Simulation summary

Q: What does PBEsol + defect scattering theory give for Pt at a substitutional site in Mo [Im-3m]?
A: The residual resistivity increase per at.% of defects, dilute limit is 6.77 μΩ cm per at.%.

Q: What does transition-state theory on ωB97M-V//r²SCAN+rVV10 give for the reaction O-H* + Hf(MeCp)2Me(OMe) → O-Hf(MeCp)2(OMe)* + CH4 (Hf(MeCp)2Me(OMe) = methoxo(methyl)bis(methylcyclopentadienyl)hafnium) at a full inhibitor layer of bis(dimethylamino)dimethylsilane (bound by SiMe2(NMe2)2 + H* → SiC4H12N* + C2H7N; 2.1 per nm²) on amorphous SiO2 film surface with an areal OH density of 4.1/nm² (1.45 nm² supercell, gas pressure 10 Pa) (remark: not checked against measurements; one patch of a glass that a learned potential made; the slab has a lower form; with estimated vibrations)?
A: The log10 of the site-normalised net rate (s⁻¹) at 150 °C, parallel reactions not considered is -9.3, the log10 of the site-normalised net rate (s⁻¹) at 250 °C, parallel reactions not considered is -8.0 and the log10 of the site-normalised net rate (s⁻¹) at 350 °C, parallel reactions not considered is -7.0.

Task: estimate the r²SCAN+rVV10 result for an antipolar Pbca ZrO2 (211) slab in vacuum (4 cation layers) (pristine surface, indexed using lattice parameters 10.1, 5.3 and 5.1 Å) (remark: not checked against measurements).
Answer: surface energy γ (mean of both faces) 1.48 J m⁻², energy difference E − Em (m: bulk monoclinic P21/c phase) 547.8 meV per cation, total energy of the corresponding bulk phase relative to the bulk m-phase (P21/c) 21.0 meV per cation and abs. face-to-face vacuum-level offset 0.00 eV

Task: estimate the HSE06 hybrid DFT result for a vacancy of Al next to a vacancy of O in θ-Al2O3 [C2/m] (charge +2, spin 3/2, on the Al site with 4 O at a mean 1.77 Å and the O site with 3 Al at a mean 1.83 Å, about Cs symmetry, nucleus: O with 3 Al at 1.79 to 1.94 Å, 4.77 Å from the atom with the most spin, mean of 2 alike) (remark: the ground state is unsure).
Answer: oxygen-17 hyperfine interaction tensor eigenvalue closest to zero 11.3 MHz, principal component of A(¹⁷O) with the second-largest magnitude 11.6 MHz, principal component of A(¹⁷O) with the largest absolute value -62.7 MHz and core contribution to the ¹⁷O Fermi contact term 21.0 MHz